DFT results

HfAu4Al3 (R-3m) / DFT-r2SCAN / reflectance at 450 nm 60 % / reflectance at 550 nm 63 % / reflectance at 633 nm 61 % / reflectance at 650 nm 61 %
Ti4C3N (R-3m, rhombohedral) / DFT-r2SCAN / reflectance at 450 nm 45 % / reflectance at 550 nm 43 % / reflectance at 633 nm 37 % / reflectance at 650 nm 37 %